Within HSE06 on r²SCAN geometries, an O atom (bonded to 2 In and 1 Zn; 2.82 Å from the defect) at interstitial H (charge +1; as a hydroxyl; nearest metals Ga at 2.5 Å, Zn at 2.7 Å, In at 2.9 Å, Ga at 3.0 Å and In at 3.0 Å) in low-density amorphous InGaZnO4 (5.24 g/cm³) (remark: such values missed their lab check; a learned potential made the glass) is found to have a quadrupole coupling C_Q of ¹⁷O of 5.19 MHz.